Calculated properties

| formula | theory | remark | reaction energy without zero-point or thermal corrections [eV] | Gibbs free energy of reaction at 200 °C and 1 bar partial pressure of each gas [eV] | Gibbs free energy of reaction at 300 °C and 1 bar partial pressure of each gas [eV] | Gibbs free energy of reaction at 400 °C and 1 bar partial pressure of each gas [eV] |
|---|---|---|---|---|---|---|
| reaction NbBr5(gas) + 13/12 Si3H8(gas) ⟶ NbSi2(solid) + 5/4 SiBr4(gas) + 13/3 H2(gas) | optB88-vdW//rev-vdW-DF2 | this method missed its lab check, putting depositions too far uphill | -1.69 | -3.36 | -3.66 | -3.97 |
| reaction TiBr4(g) + 4/3 Si3H8(g) → TiSi2(s) + 2 SiBr2(g) + 16/3 H2(g) | RPBE//rev-vdW-DF2 | this method missed its lab check, putting depositions too far uphill | 2.66 | -0.29 | -0.84 | -1.39 |